{"formula": "an Al vacancy near the interface of pseudomorphic Al0.25Ga0.75N on GaN(0001)", "case": "4.2 Å into the Al0.25Ga0.75N from interface 1, the Ga face, (0001), of GaN against Al0.25Ga0.75N, at a site bonded to 4 N", "xc": "HSE06", "remark": "one site in one model; this method missed its lab check", "defect level above the GaN VBM for a change of charge from 0 to -1 with atoms frozen in the initial-state geometry [eV]": 2.04, "reorganisation energy released in charge state -1 after vertical charge transition from 0 [eV]": 0.60, "defect level above the GaN VBM for a change of charge from -1 to 0 with atoms frozen in the initial-state geometry [eV]": 0.93, "reorganisation energy released in charge state 0 after vertical charge transition from -1 [eV]": 0.51, "ΔQ (0/-1) [amu^½ Å]": 2.0}
{"formula": "V_Ga near the interface of SiO2 on polar GaN surfaces", "case": "3.3 Å into the GaN from interface 1, the Ga face, (0001), of GaN against SiO2, at a site bonded to 4 N", "xc": "HSE06", "remark": "one site in one model; not converged with the cell's size; this method missed its lab check", "defect level above the GaN VBM for a change of charge from -1 to -2 with atoms frozen in the initial-state geometry [eV]": 2.33, "reorganisation energy released in charge state -2 after vertical charge transition from -1 [eV]": 0.68, "defect level above the GaN VBM for a change of charge from -2 to -1 with atoms frozen in the initial-state geometry [eV]": 1.07, "reorganisation energy released in charge state -1 after vertical charge transition from -2 [eV]": 0.58, "ΔQ (-1/-2) [amu^½ Å]": 2.1}
{"formula": "N vacancy near the heterointerface of Al0.5Ga0.5N grown pseudomorphically on GaN(0001)", "case": "1.5 Å into the Al0.5Ga0.5N from interface 2, the N face, (000-1), of GaN against Al0.5Ga0.5N, at a site bonded to 2 Al + 2 Ga", "xc": "HSE06", "remark": "one site in one model; one charge is only metastable; this method missed its lab check; includes rebonding", "defect level above the GaN VBM for a change of charge from -1 to 0 with atoms frozen in the initial-state geometry [eV]": 2.64, "reorganisation energy released in charge state 0 after vertical charge transition from -1 [eV]": 0.80, "ΔQ (0/-1) [amu^½ Å]": 5.1}
{"formula": "near-interface V_Ga at HfO2/GaN(0001)", "case": "6.1 Å into the GaN from interface 1, the Ga face, (0001), of GaN against HfO2, at a site bonded to 4 N", "xc": "HSE06", "remark": "one site in one model; a metastable level; the defect moves or rebonds away from this site; this method missed its lab check; includes rebonding", "defect level above the GaN VBM for a change of charge from +3 to +2 with atoms frozen in the initial-state geometry [eV]": 2.25, "reorganisation energy released in charge state +2 after vertical charge transition from +3 [eV]": 1.13, "defect level above the GaN VBM for a change of charge from +2 to +3 with atoms frozen in the initial-state geometry [eV]": 0.15, "reorganisation energy released in charge state +3 after vertical charge transition from +2 [eV]": 0.98, "ΔQ (+3/+2) [amu^½ Å]": 4.8}
{"formula": "interface-adjacent O interstitial in the Al2SiO5/GaN(0001) heterostructure", "case": "0.4 Å into the amorphous Al2SiO5 from interface 2, the N face, (000-1), of GaN against Al2SiO5, bonded to 1 H + 1 N at charge 0, bonded to 2 Al at charge -2", "xc": "HSE06", "remark": "one site in one model; a metastable level; includes a wider rearrangement of the stack; the defect moves or rebonds away from this site; this method missed its lab check; includes rebonding", "defect level above the GaN VBM for a change of charge from -1 to -2 with atoms frozen in the initial-state geometry [eV]": 2.20, "reorganisation energy released in charge state -2 after vertical charge transition from -1 [eV]": 1.66, "ΔQ (-1/-2) [amu^½ Å]": 4.9}
{"formula": "interface-adjacent O interstitial in the Al2O3/GaN(0001) heterostructure", "case": "3.8 Å into the amorphous Al2O3 from interface 1, the Ga face, (0001), of GaN against Al2O3, bonded to 2 Al + 1 O at charge 0, bonded to 3 Al at charge -2", "xc": "HSE06", "remark": "one site in one model; a metastable level; this method missed its lab check; includes rebonding", "defect level above the GaN VBM for a change of charge from -1 to -2 with atoms frozen in the initial-state geometry [eV]": 3.37, "reorganisation energy released in charge state -2 after vertical charge transition from -1 [eV]": 2.68, "ΔQ (-1/-2) [amu^½ Å]": 7.4}
{"formula": "near-interface V_N, Si3N4 on the polar faces of GaN", "case": "1.8 Å into the amorphous Si3N4 from interface 2, the N face, (000-1), of GaN against Si3N4, at a site bonded to 3 Si", "xc": "HSE06", "remark": "one site in one model; a metastable level; this method missed its lab check; includes rebonding", "defect level above the GaN VBM for a change of charge from 0 to -1 with atoms frozen in the initial-state geometry [eV]": 4.02, "reorganisation energy released in charge state -1 after vertical charge transition from 0 [eV]": 2.30, "defect level above the GaN VBM for a change of charge from -1 to 0 with atoms frozen in the initial-state geometry [eV]": 0.88, "reorganisation energy released in charge state 0 after vertical charge transition from -1 [eV]": 0.84, "ΔQ (0/-1) [amu^½ Å]": 6.7}